Simulation summary

rev-vdW-DF2 predicts that an ordered monolayer of the thiol C2H6S (R-SH → RS* + ½ H2, R = ethyl) on adsorbate-free Cu(100) surface (areal density 3.94 nm⁻², 1-molecule supercell) (remark: not checked against measurements; without the metal adatoms that real thiolates bind) has a grafting energy per molecule from the vapour onto the ungrafted surface (favourable when negative) of -1.55 eV and a grafting energy per unit area from the vapour onto the ungrafted surface (negative = favourable) of -6.1 eV/nm².